{"formula": "NaZr8TaC8Sb2", "sg": "#157", "xc": "r2SCAN meta-GGA", "energy of formation [eV per atom]": -0.89}
{"formula": "lanthanum germanide (La4Ge3)", "sg": "#220", "xc": "r²SCAN+rVV10", "volume [Å³ per atom]": 29.2}
{"formula": "AgHg2BSe4", "sg": "#82", "xc": "r²SCANh", "calculated least direct gap [eV]": 0.62, "density [g/cm³]": 7.23, "energy above competing phases [meV/atom]": 41}
{"formula": "Ta15NbW16O87Te", "sg": "Cm", "xc": "r²SCAN+rVV10", "energy of formation [eV per atom]": -2.61}
{"formula": "cesium rhodium aluminum arsenide (CsRh16Al12As4)", "sg": "#123", "xc": "r2SCAN meta-GGA", "shear modulus [GPa]": 43, "Young's modulus [GPa]": 102}
{"formula": "iron oxide (Fe2O3)", "sg": "#58", "xc": "HSE06 hybrid DFT", "largest atomic moment [μB]": 3.65, "magnetisation [T]": 0.00, "lead of parallel spins over the best other order [meV per magnetic atom]": -348.8, "experiment": "Fe2O3 (α, corundum, R-3c): ordered moment = 5 μB (for Fe); Fe2O3 (γ, inverse spinel, Fd-3m): saturation magnetisation = 0.519 T"}
{"formula": "La7PmBi7IO32", "sg": "P1", "case": "no spin", "xc": "r2SCAN meta-GGA", "density [g/cm³]": 7.53}
{"formula": "calcium gold arsenide (Ca2AuAs)", "sg": "#11", "xc": "r2SCAN meta-GGA", "net moment [μB per atom]": 0.00}